Computed values

ZrO2 (110) [Fm-3m]/AlF3 (01-12) [R-3c] interface
functional: r2SCAN+rVV10 with HSE06 band edges
valence band discontinuity ΔE_v (positive if higher in ZrO2): 7.70 eV
conduction band discontinuity ΔE_c (positive if higher in ZrO2): 1.95 eV

As (01-12)/ML PtSe2
functional: r2SCAN+rVV10
unrelaxed work of separation W_sep: 0.362 J/m^2
interlayer distance: 3.25 Å
WF of the contact: 4.59 eV
vacuum level change (sheet-covered minus bare surface): 0.0643 eV

zincochromite (Cr2ZnO4)
functional: r2SCAN meta-GGA
net magnetization: 0.00 μB per atom

Mo (110) [Im-3m] on top of Zn3P2 (001) [P4_2/nmc]
functional: r2SCAN+rVV10
remark: this method failed a lab check: work of separation
work of separation: 2.98 J/m^2